Calculated properties

1. GaN(10-10) surface carrying 12.2 adsorbed chlorine atoms per nm², with no adsorbates beforehand, simulation cell with a 0.99 nm² cross-section parallel to the surface: r2SCAN+rVV10 (remark: a rebuilt layer, which a real surface needn't reach) vacuum level shift relative to the unmodified surface, referenced to the electrostatic potential deep in the slab 1.78 eV
2. amorphous ternary oxide containing gallium and zinc in a mole ratio of 2 to 1, O atom (bonded to 2 Ga and 1 Zn; 3.02 Å from the defect) at an O vacancy with two H 3.4 and 5.8 Å away (charge +2; as one H on metal and a hydroxyl; the missing O was bonded to 2 Ga and 1 Zn; the metals nearest to the vacant site are Ga at 1.7 Å, Ga at 2.0 Å, Zn at 2.2 Å, Ga at 3.3 Å and Zn at 3.4 Å): r²SCAN (remark: such values missed their lab check; a learned potential made the glass; includes a lasting rearrangement of the glass) ¹⁷O QCC (C_Q) 4.66 MHz, EFG asymmetry parameter η 0.69
3. TiSi2 in Fddd, freestanding 0.62-nm-thick (010)-oriented thin film, a < b < c, 9 atomic layers thick, both surfaces Si-terminated and cut 0.72 Å above the next Ti layer, ordered H adlayer of 4.9 atoms/nm² on the top surface: RPBE on rescaled r2SCAN geometries (remark: not checked against measurements) adsorption energy per H atom relative to ½ H2 (negative = bound, no ZPE) -0.25 eV
4. adsorbate-free Ag(111) surface, ordered monolayer of the amine C18H39N (R-NH2 → RNH2*, R = octadecyl), 2-molecule cell, 5.56 molecules/nm²: rev-vdW-DF2 (remark: not checked against measurements) bare-substrate work function 4.77 eV
5. amorphous ternary oxide containing indium and gallium in a mole ratio of 1 to 2, Ga atom (bonded to 4 O; 3.70 Å from the defect) at an O vacancy (charge +2; the missing O was bonded to 2 In and 1 Ga; nearest metals Ga at 2.1 Å, In at 2.2 Å, In at 2.4 Å, Ga at 2.9 Å and Ga at 3.4 Å): HSE06 on r2SCAN geometries (remark: such values missed their lab check; a learned potential made the glass; the sign means little, as η is near 1) gallium-71 quadrupolar coupling C_Q -16.0 MHz
6. N on O's site near the interface of amorphous SiO2 on amorphous InGaZnO4, 3.0 Å into the amorphous InGaZnO4 from interface 1: TASK (remark: one site in one model; a metastable level in HSE06; the glass itself may hold the carrier; the same calculation in HSE06 missed its lab check) 0/-1 CTL referenced to the VBM of amorphous InGaZnO4 0.94 eV
7. wurtzite AlN in P6_3mc, Zn(Al)-Ti(Al) pair, charge +1, spin 1/2, about Cs symmetry, nucleus: Zn with 4 N at 1.95 to 2.21 Å, part of the defect, 2.21 Å from the atom with the most spin: PBEsol on HSE06 geometries (remark: the isotropic part lacks core polarization) isotropic hyperfine coupling constant of ⁶⁷Zn -20.4 MHz, axial hyperfine parameter b(⁶⁷Zn) (where A∥ = a + 2b) 7.64 MHz
8. amorphous In-Ga-Zn-O (In:Ga:Zn = 2:1:2), Zn atom (bonded to 5 O; 3.19 Å from the defect) at interstitial H (charge -1; as a hydroxyl; nearest metals Zn at 2.5 Å, In at 2.8 Å, In at 3.0 Å, In at 3.1 Å and Zn at 3.2 Å): LAK on r2SCAN geometries (remark: such values missed their lab check; a learned potential made the glass; metals trap two of the electrons, and in HSE06 such forms are almost never as stable as charge +1) C_Q (e²qQ/h) of ⁶⁷Zn 22.4 MHz